crystal & symmetry & theory & result \\
\hline
MoON & I41md & r2SCAN & root-mean-square Fermi velocity 5.09 10⁵ m/s; plasma frequency along a 5.08 eV; plasma frequency along b 5.08 eV; plasma frequency along c 2.42 eV \\
MnP-type platinum monogermanide & Pnma, #62 & r2SCAN & root-mean-square Fermi velocity 7.44 10⁵ m/s; plasma frequency along a 4.38 eV; plasma frequency along b 4.94 eV; plasma frequency along c 4.29 eV \\
GaZn2Cu3 & P4/mmm, #123 & r2SCAN & root-mean-square Fermi velocity 12.94 10⁵ m/s; plasma frequency along a 8.79 eV; plasma frequency along b 8.79 eV; plasma frequency along c 8.12 eV \\
SnSb4As3 & Pm, #6 & r2SCAN & root-mean-square Fermi velocity 7.81 10⁵ m/s \\